1. CsAgMgTe2 (I-4m2), +3% uniaxial strain along [100], other dimensions held: DFT (PBEsol) energy relative to the unstrained structure 4.422 meV per atom, uniaxial stress σ (positive in tension) 1.456 GPa
2. coesite (silica), +1% biaxial strain in the (010) plane: DFT (PBEsol) energy relative to the unstrained structure 1.620 meV per atom, mean in-plane stress σ∥ (positive = tensile) 2.234 GPa
3. cubic aluminum arsenide, +3% shear strain between [001] and [110]: MS2 energy relative to the unstrained structure 3.727 meV per atom, shearing stress 1.730 GPa
4. chalcopyrite cadmium germanium arsenide (I-42d, #122), -1.5% uniaxial strain along [110]: MACE-MPA-0+D3(BJ) (machine-learned potential) energy relative to the unstrained structure 1.005 meV per atom, uniaxial stress σ (positive in tension) -0.859 GPa